Simulation summary

ScAl7N8 [Cm], vanadium (V, which isn't a vacancy) on Sc's site, an ordered alloy
functional: hybrid DFT (HSE06)
distance from the V atom to its nearest neighbour, N (charge +2): 1.80 Å
displacement of the V atom from the lattice site (charge +2): 0.04 Å
distance from the V atom to its nearest neighbour, N (charge +1): 1.86 Å
displacement of the V atom from the lattice site (charge +1): 0.02 Å
distance from the V atom to its nearest neighbour, N (charge 0): 1.95 Å
displacement of the V atom from the lattice site (charge 0): 0.00 Å